Calculations on WNbLiO<sub>6</sub> (P-42<sub>1</sub>m, no. 113) with DFT (LDA) yield a calculated bandgap of 2.5 eV.